{"compound": "ordered Hf0.5Ti0.5Si", "space_group": "Pmc21", "system": "point defect Ag_Ti, substitution level 1/8", "method": "AM05", "remark": "doubtful: it includes the strain energy of another functional's geometry", "substitution energy E_sub [eV]": 3.19}
{"compound": "InAgOSe", "space_group": "I212121", "method": "DFT (LDA)", "remark": "doubtful", "DOS within ~0.4 eV of EF [states/eV per atom]": 0.073}
{"compound": "ordered Hf0.8Ti0.2Se2", "space_group": "C2/m", "system": "point defect Bi_Hf (site 2 of 2), dopant: Bi, 25%", "method": "PBE+D3(BJ)", "a-axis length [Å]": 32.87, "unit-cell parameter b [Å]": 3.702, "c [Å]": 5.971, "avg. dopant–NN distance (6 neighbors) [Å]": 2.892, "change in cell volume per atom [%]": 3.228}
{"compound": "monoclinic Ga2Se3(010) slab", "system": "film thickness 6.0 Å", "method": "DFT-PBE", "specific surface energy [J/m^2]": 0.30}